1. Sn in #63, ε_biax = -1.5% in the (001) plane: HSE06 calculated VBM–CBM gap 0.31 eV; vs experimental value: unstrained Sn (α, Fd-3m): band gap 0.0 eV (0 K)